PET-OMat-S (machine-learned potential) predicts that Co₄NbTa in #187 (-1% (0001) biaxial strain) has an energy relative to the unstrained cell of 3.395 meV/atom and a mean in-plane stress, positive in tension of -4.362 GPa.

Tersoff (force field) gives SiC2 in P-3m1 (-0.5% biaxial strain in the (0001) plane) an energy relative to the unstrained cell of 19.36 meV/atom and a mean in-plane stress, positive in tension of -62.98 GPa.

PET-OMat-S (machine-learned potential) predicts that VTiBa₂S₆ in #164 (+1.5% (0001) biaxial strain) has an energy relative to the unstrained cell of 3.139 meV/atom and a mean in-plane stress, positive in tension of 1.428 GPa.

PET-MAD-S 1.6 (machine-learned potential) gives NiTiHf₂Si₄ in #6 (+5.4% shear, axes [100] and [010]) an energy relative to the unstrained cell of 13.20 meV/atom and a shear stress of 5.005 GPa.

PBEsol gives HfSi₃CGe₃ in #25 (-3% (100) biaxial strain, out-of-plane dimension fixed) an energy relative to the unstrained cell of 24.86 meV/atom and a mean in-plane stress, positive in tension of -7.237 GPa.

r2SCAN gives CdZnO2 in R3m (+3% biaxial strain in the (10-10) plane, other dimensions held) an energy relative to the unstrained cell of 20.98 meV/atom and a mean in-plane stress, positive in tension of 7.589 GPa.

CHGNet 0.3.0 (machine-learned potential) predicts that AlIn₃P₄ in #8 (-2.4% [001] uniaxial strain) has an energy relative to the unstrained cell of 1.334 meV/atom and a uniaxial stress, positive in tension of -0.754 GPa.

rigid-ion Morse (force field) gives SnGeSi₆O₁₆ in #5 (+2% (010) biaxial strain, out-of-plane dimension fixed) an energy relative to the unstrained cell of 0.943 meV/atom and a mean in-plane stress, positive in tension of 0.483 GPa.

GFN1-xTB (tight binding) predicts that AlGa₃O₆ in #8 (+0.5% (100) biaxial strain) has an energy relative to the unstrained cell of 0.280 meV/atom and a mean in-plane stress, positive in tension of 0.806 GPa.

PET-OMat-S (machine-learned potential) predicts that Zr₄CN₃ in #166 (+1.2% (0001) biaxial strain) has an energy relative to the unstrained cell of 4.693 meV/atom and a mean in-plane stress, positive in tension of 5.040 GPa.

r2SCAN predicts that Al₄CuRu in #123 (+2% (001) biaxial strain) (remark: doubtful) has an energy relative to the unstrained cell of 8.541 meV/atom.

PET-OMAD-S (machine-learned potential) gives Ga in #64 (-4.5% (001) biaxial strain) an energy relative to the unstrained cell of 28.15 meV/atom and a mean in-plane stress, positive in tension of -5.405 GPa.

PBEsol+D3(BJ) predicts that RbBr in #221 (-1% (001) biaxial strain) has an energy relative to the unstrained cell of 1.048 meV/atom and a mean in-plane stress, positive in tension of -0.493 GPa.

PET-OMat-S (machine-learned potential) predicts that Ge₂Si₃C₅ in #156 (+3% (0001) biaxial strain) has an energy relative to the unstrained cell of 29.95 meV/atom and a mean in-plane stress, positive in tension of 13.39 GPa.

PET-OMAD-S (machine-learned potential) gives rock-salt TiN (-4.5% (001) biaxial strain) an energy relative to the unstrained cell of 90.56 meV/atom and a mean in-plane stress, positive in tension of -39.41 GPa.

PET-OMat-S (machine-learned potential) predicts that Fe₅Mn₅B₄Si₂ in #8 (-3% (001) biaxial strain, out-of-plane dimension fixed) has an energy relative to the unstrained cell of 25.98 meV/atom and a mean in-plane stress, positive in tension of -14.89 GPa.